Crystal	Symmetry	System	Method	Remark	Result
low-density amorphous InGaZnO4 (4.75 g/cm³)	-	In atom (neighbours O at 2.08, 2.08, 2.12, 2.24, 2.28 and 2.39 Å; nearest metal Ga at 3.01 Å), melt-quench model no. 2, without defects	HSE06 ΔSCF on r²SCAN geometries	not checked against measurements; a learned potential made the glass	ΔBE(In 3d) relative to the In mean in the defect-free film -0.54 eV
bixbyite indium sesquioxide	#206	oxygen vacancy adjacent to zinc on the indium site, charge +1, on the In site with 6 O at 2.13 to 2.23 Å, atom: In with 5 O at 2.09 to 2.15 Å, 2.4 Å from the defect	r²SCAN ΔSCF	such values missed their lab check, which had only other elements	In 3d BE shift referenced to the same crystallographic site in the pristine host 0.81 eV; In 3d core-level shift with respect to the site-averaged pristine bulk value 0.78 eV; initial-state contribution to the In 3d core-level shift relative to the same site in the perfect crystal 0.88 eV; final-state contribution to the In 3d core-level shift relative to the same site in the perfect crystal -0.07 eV